Simulation summary

At the r²SCAN level, an O atom (bonded to 1 In, 1 Ga and 2 Zn; 3.89 Å from the defect) at interstitial H (charge +1; as a hydroxyl; nearest metals Zn at 2.4 Å, In at 2.7 Å, In at 2.9 Å, Zn at 2.9 Å and In at 2.9 Å) in amorphous-phase InGaZnO₄ (remark: not checked against measurements; a learned potential made the glass; includes a lasting rearrangement of the glass; without the cell's charged background, about 0.2 eV higher per unit of positive charge; with the core hole its sign may differ) shows an O 1s binding energy shift in the initial-state approximation, relative to the O mean in the pristine film of 0.40 eV and an initial-state chemical shift of the O 1s XPS binding energy from the same atom's defect-free value of 0.39 eV.

At the r²SCAN level, an O atom (bonded to 1 Ga and 3 Zn; 3.19 Å from the defect) at interstitial H (charge +1; as a hydroxyl; nearest metals Zn at 2.5 Å, Zn at 2.7 Å, Zn at 2.8 Å, Ga at 2.8 Å and Ga at 3.1 Å) in amorphous Ga-Zn-O with Ga:Zn = 1:2 (remark: such values missed their lab check; a learned potential made the glass; includes a lasting rearrangement of the glass; the sign means little, as η is near 1) shows a ¹⁷O NMR quadrupolar coupling parameter C_Q of -2.22 MHz and a quadrupolar asymmetry of 0.99.

According to transition-state theory on r2SCAN+rVV10, a single Cu adatom at a B step (with a triangular microfacet) of Ir(111) (remark: this method missed its lab check on barriers; the program warned about an electronic state) has a hopping rate per path along the step edge, at its foot, at 25 °C of 1300 s⁻¹, a hopping rate per path along the step edge, at its foot, at 100 °C of 97000 s⁻¹, a hopping rate per path along the step edge, at its foot, at 250 °C of 1.3e+07 s⁻¹ and a hopping rate per path along the step edge, at its foot, at 400 °C of 1.9e+08 s⁻¹.

According to PBE0-D3(BJ), gaseous SiBr2Cl2 has a Si–Cl distance of 2.03 angstrom and a Si–Br distance of 2.19 angstrom.